Calculated properties

formula; space group; functional; result
tetragonal LaOCl; P4/nmm; r2SCAN; "one-dimensional rms displacement of La atoms at 298 K 0.075 Å; one-dimensional rms displacement of O atoms at 298 K 0.085 Å; one-dimensional rms displacement of Cl atoms at 298 K 0.109 Å"
Ni19Ge12; C2; r2SCAN; "one-dimensional rms displacement of Ni atoms at 298 K 0.086 Å; one-dimensional rms displacement of Ge atoms at 298 K 0.083 Å"
eta-uranyl oxide; -; r2SCAN; "one-dimensional rms displacement of U atoms at 298 K 0.064 Å; one-dimensional rms displacement of O atoms at 298 K 0.096 Å"
MgHgS2; I-42d; r2SCAN; "one-dimensional rms displacement of Mg atoms at 298 K 0.121 Å; one-dimensional rms displacement of Hg atoms at 298 K 0.163 Å; one-dimensional rms displacement of S atoms at 298 K 0.118 Å"
Sr₂(CN₂)Cl₂; C2/m; r2SCAN; "one-dimensional rms displacement of Sr atoms at 298 K 0.104 Å; one-dimensional rms displacement of C atoms at 298 K 0.099 Å; one-dimensional rms displacement of N atoms at 298 K 0.110 Å; one-dimensional rms displacement of Cl atoms at 298 K 0.121 Å"
Sc₂P₃N₇; P-42₁m; r2SCAN; "one-dimensional rms displacement of Sc atoms at 298 K 0.068 Å; one-dimensional rms displacement of P atoms at 298 K 0.051 Å; one-dimensional rms displacement of N atoms at 298 K 0.069 Å"
MgZrRhAl; F-43m; r2SCAN; "one-dimensional rms displacement of Mg atoms at 298 K 0.089 Å; one-dimensional rms displacement of Zr atoms at 298 K 0.068 Å; one-dimensional rms displacement of Rh atoms at 298 K 0.074 Å; one-dimensional rms displacement of Al atoms at 298 K 0.079 Å"
KCaF3; Pnma; r2SCAN; "one-dimensional rms displacement of K atoms at 298 K 0.145 Å; one-dimensional rms displacement of Ca atoms at 298 K 0.093 Å; one-dimensional rms displacement of F atoms at 298 K 0.149 Å"
Pb3(IO3)2Cl4; C2/c; r2SCAN; "one-dimensional rms displacement of Pb atoms at 298 K 0.147 Å; one-dimensional rms displacement of I atoms at 298 K 0.110 Å; one-dimensional rms displacement of Cl atoms at 298 K 0.147 Å; one-dimensional rms displacement of O atoms at 298 K 0.140 Å"
ZrSnTe; P4/nmm; r2SCAN; "one-dimensional rms displacement of Zr atoms at 298 K 0.073 Å; one-dimensional rms displacement of Sn atoms at 298 K 0.075 Å; one-dimensional rms displacement of Te atoms at 298 K 0.076 Å"
ScIr₃B₄; P6₃/m; r2SCAN; "one-dimensional rms displacement of Sc atoms at 298 K 0.060 Å; one-dimensional rms displacement of Ir atoms at 298 K 0.052 Å; one-dimensional rms displacement of B atoms at 298 K 0.073 Å"
Sr₆YCr(BO₃)₆; R-3; r2SCAN+U; "one-dimensional rms displacement of Sr atoms at 298 K 0.084 Å; one-dimensional rms displacement of Y atoms at 298 K 0.072 Å; one-dimensional rms displacement of Cr atoms at 298 K 0.064 Å; one-dimensional rms displacement of B atoms at 298 K 0.076 Å; one-dimensional rms displacement of O atoms at 298 K 0.090 Å"